Simulation summary

Within HSE06 on r2SCAN geometries, an O atom (bonded to 2 Ga and 1 Zn; 3.65 Å from the defect) at interstitial H (charge +1; as a hydroxyl; nearest metals Ga at 2.3 Å, Ga at 2.4 Å, Ga at 2.6 Å, Zn at 2.6 Å and Zn at 3.0 Å) in amorphous gallium-zinc oxide (2:1 Ga:Zn) (remark: such values missed their lab check; a learned potential made the glass) is found to have an oxygen-17 quadrupolar coupling C_Q of 4.75 MHz.
The reaction AlCl3(TMEDA)* + 3 H* (on O) → Al vacancy holding 3 H + AlCl3(TMEDA)(g) (TMEDA = tetramethylethylenediamine) at a top Al atom (originally bonded to 3 O) on adsorbate-free α-Al₂O₃(0001) (1.37 nm² cell) was studied in HSE06-D3(BJ)//r2SCAN+rVV10 (remark: not checked against measurements; a state may be metastable), where its energy change on desorption of the etch product equals 3.83 eV.
Within ωB97M-V//r2SCAN+rVV10, the reaction N-H* + Fe(iPr-amd)2 → N-Fe(iPr-amd)* + HiPr-amd (first ligand exchange; iPr-amd = N,N'-diisopropylacetamidinato) on β-Si3N4(0001) with 6.0 NH2 and 6.0 NH per nm² (1.50 nm² cell) (remark: r2SCAN+rVV10 missed its lab check on barriers) is found to have a ΔE‡ (from the adsorbed state) of 0.52 eV, an apparent activation energy (TS relative to the separated reactants) of -0.54 eV, a reverse reaction barrier, largest minimum-to-saddle-point rise of 0.27 eV and a maximum uphill energy along the full pathway through desorption, from any state to any later one of 1.25 eV.
Within optB88-vdW//rev-vdW-DF2, NH₃* → NH₂* + H* on Rh(211) with 1.7 hfac ligands per nm² preadsorbed (1.78 nm² cell, hfac: hexafluoroacetylacetonate) (remark: the same calculation in rev-vdW-DF2 missed its lab check on clean surfaces' barriers; the layer has a lower arrangement that the search missed; the search may have missed a lower arrangement of the layer) is found to have a forward activation barrier from the adsorbed reactant of 1.24 eV and a reverse activation barrier from the separately adsorbed products of 1.15 eV.
Within DD-PBE0 on HSE06 geometries, N on O's site next to W on In's site in InGaZnO4 (space group P2/m) (Ga and Zn ordered in rows, charge +1, spin 1/2, on the In site with 6 O at a mean 2.19 Å and the O site with 1 Ga and 3 In at a mean 2.15 Å, about Cs symmetry, nucleus: Ga with 4 O at 1.88 to 2.08 Å and 1 N at 2.04 Å, 3.48 Å from the atom with the most spin) (remark: sensitive to the k-mesh; rough, as it's sensitive to the k-mesh; the isotropic part lacks core polarization) is found to have a ⁶⁹Ga isotropic hyperfine coupling of 2.71 MHz and an anisotropic part (A∥ − a_iso)/2 of the ⁶⁹Ga hyperfine interaction of -0.60 MHz.
An O atom (neighbours Zn at 1.82 Å (which has 3 O), Zn at 1.86 Å (4 O), Zn at 1.97 Å (4 O); 3.28 Å from the defect) at an O vacancy (charge 0; the missing O was bonded to 2 Ga and 2 Zn; nearest metals Ga at 1.4 Å, Ga at 1.6 Å, Zn at 2.3 Å, Zn at 2.8 Å and Zn at 2.9 Å) in amorphous gallium-zinc oxide (1:1 Ga:Zn) (1 eV broadening, energy scale calibrated to ZnO's measured peak) was studied in LAK with a full core hole on r2SCAN geometries (remark: not checked against measurements; a learned potential made the glass), where its cross section at the 1st of 2 maxima in the O K-edge NEXAFS spectrum equals 0.81 Mb and its σ_abs at O K-edge peak 2 of 2 equals 0.46 Mb.
The ligand transfer F* + HCOOH → HCOO* + HF, which hands HCOO to a top Si atom (originally bonded to 3 O and 1 F) on (101) surface of α-cristobalite SiO₂ with 4.9 F/nm² (1.63 nm² cell) was studied in r2SCAN+rVV10 (remark: not checked against measurements), where its reactant adsorption energy before reaction (negative means binding) equals -0.45 eV, its net reaction energy including product desorption, relative to the separated reactants equals 0.57 eV, its reaction energy before product desorption, relative to the separated reactants equals 0.06 eV and its product desorption energy equals 0.51 eV.
Al-site Ru in wurtzite AlN (space group P6₃mc, #186) (charge -1, spin 1, about C3v symmetry, nucleus: Al with 4 N at 1.82 to 1.90 Å, 3.15 Å from the atom with the most spin, mean of 6 alike) was studied in HSE (remark: the ground state is unsure; the isotropic part lacks core polarization), where its principal ²⁷Al hyperfine coupling of smallest magnitude equals 4.52 MHz, its intermediate-magnitude principal component of A(²⁷Al) equals 6.01 MHz and its largest-magnitude principal value of the ²⁷Al hyperfine tensor equals 6.60 MHz.
The etch step HBr(g) → Br (on 1 In) + H (on 1 As) (HBr splitting its H-Br bond, starting over In and As) on bare (110)-oriented In₀.₅Ga₀.₅As substrate (1.46 nm² cell) was studied in r2SCAN+rVV10 (remark: the alloy is an ordered stand-in; charges from the smooth valence density), where its total Bader charge of the gas-derived atoms in the adsorbed product state equals -0.76 e.
Within optB88-vdW//rev-vdW-DF2, the surface step CHNH* → CH* + NH* on aluminum/copper-terminated θ-CuAl₂(101) (remark: not checked against measurements) is found to have a surface reaction energy ΔE, each adsorbate in its own cell of -0.53 eV.
MoCl₅* → MoCl₄* + Cl* on Mo(321) precovered with 7.2 CO/nm² (1.11 nm² cell) was studied in r2SCAN+rVV10//rev-vdW-DF2 (remark: the same calculation in rev-vdW-DF2 missed its lab check on clean surfaces' barriers; the layer rearranges into a higher form than its reference, and a lower one may exist; it may split as it lands), where its forward activation barrier from the adsorbed reactant equals 0.07 eV.
the gas-phase ligand-exchange reaction HfH₃(CH₃O) + SiH₄ → HfH₄ + SiH₃OCH₃ was studied in ωB97X-D3(BJ), where its Δ‡S at 298 K and 1 bar (singlet PES, referenced to separated reactants) equals -139.4 J/(mol K) and its ZPE contribution to ΔH‡ relative to the separated reactants on the singlet surface equals 9.4 kJ mol⁻¹.